First-principles data

1. Na2PtH6 (Fm-3m), +1% biaxial strain in the (001) plane: PET-OMat-S+D3(BJ) (machine-learned potential) volume 10 Å³/atom
2. monoclinic V3Mn3Sn2 (Pm), at 2.5 GPa: DFT (LDA) (remark: doubtful) volume 13 Å³/atom
3. monoclinic ordered Hf0.5Ti0.5O2 (P2_1/c): DFT-r2SCAN volume 11 Å³/atom
4. trigonal In6PAs4Sb (P3m1), +1.2% uniaxial strain along [0001]: GFN1-xTB (tight binding) volume 29 Å³/atom
5. tetragonal ordered Rb0.5Li0.5H (P4/mmm): PBE+SOC volume 20 Å³/atom
6. trigonal SnZn3O4 (P3m1): DFT-PBE volume 14 Å³/atom
7. tetragonal ordered Mg0.5Cd0.25Zn0.25O (P4mm), +1.6% uniaxial strain along [110]: MACE-MPA-0 (machine-learned potential) volume 11 Å³/atom
8. tetragonal ordered PbSe0.5Te0.5 (P4/mmm), +0.75% uniaxial strain along [110]: PET-OMAD-S (machine-learned potential) volume 31 Å³/atom